Q: What does BLYP give for HgCd₂Mg₃Se₆ [No. 156]?
A: The CBM effective mass is 0.09 m_e.

Task: estimate the r2SCAN-L result for Y3TaSe7 [Cmcm] (remark: doubtful).
Answer: CBM effective mass 0.53 m_e

Task: estimate the AM05+U result for Pb4MgS2Se3 [R-3m].
Answer: CBM effective mass 0.23 m_e

Q: What does DFT (LDA) give for 4H-SiC (under +2.4% shear between [1-100] and [0001]) (remark: doubtful)?
A: The CBM effective mass is 0.35 m_e.
In experiments on unstrained SiC (4H, P63mc), the electron mass is 0.36 m_e (conductivity).

Q: What does rev-vdW-DF2 give for MgSn5O6 [P4mm]?
A: The CBM effective mass is 0.40 m_e.

Task: estimate the vdW-DF-C09 result for Sn3PtS7Te [R3m] (+3% uniaxial strain along [0001]) (remark: doubtful).
Answer: CBM effective mass 0.54 m_e

Q: What does HSE06+D3(BJ) give for C23H11F5Te2S2 [P-1]?
A: The CBM effective mass is 3.00 m_e.

Q: What does DFT-PBEsol give for Cs2PtBi2 [Cmcm] (on the lattice of Cs2PtSb2) (remark: doubtful: the gap is so narrow that the bands may be inverted)?
A: The CBM effective mass is 0.15 m_e.

Task: estimate the TASK result for CuBaSeF [No. 129].
Answer: CBM effective mass 0.40 m_e

Q: What does DFT (r2SCAN) give for Al₄Ga₂P₃Sb₃ [No. 115] (-3.6% (001) biaxial strain, out-of-plane dimension fixed)?
A: The CBM effective mass is 0.27 m_e.

Task: estimate the DFT (r2SCAN) result for AlIn₂B₂N₅ [No. 160].
Answer: CBM effective mass 0.25 m_e

Q: What does r2SCAN-L give for CdZn4S2Se3 [I-4m2]?
A: The CBM effective mass is 0.14 m_e.